| crystal | space group | case | method | remark | result | measured |
|---|---|---|---|---|---|---|
| orthorhombic SnO2 | Fddd | - | PBEsol+D3 | - | calculated smallest direct gap 2.032 eV | SnO2 (rutile, P42/mnm): band gap = 3.5 eV |
| rhombohedral ordered Sc0.75Ga0.25N | R-3m | - | AM05 | - | volume 10.7 Å³/atom | - |
| tetragonal Ge2Zn3As2O2 | I4/mmm | - | GGA-PBEsol | - | density 6.306 g/cm³; mean distance to the nearest neighbour 2.330 Å; lattice constant a 3.969 Å; lattice constant c 17.50 Å; mean distance from the Ge site to its 4 nearest neighbours 2.435 Å | - |
| tetragonal Ga3AsSb2 | I-4m2 | -2.4% uniaxial strain along [001] | GGA-PBEsol | doubtful: differences from other cells or methods may come from unequal k-meshes, smearings or other settings | lowest optical phonon at the zone centre (negative if imaginary) 50.99 cm⁻¹ | - |